Simulation summary

AM05 predicts that TiHfPb2O6 (P4mm) (-0.75% biaxial strain in the (100) plane) has a computed band-gap energy of 2.4 eV.

PBEsol gives Ni3Fe2Mn (Pmmm) (+1.5% biaxial strain in the (100) plane, other dimensions held) a net magnetic moment μ of 1.5 Bohr magnetons per atom.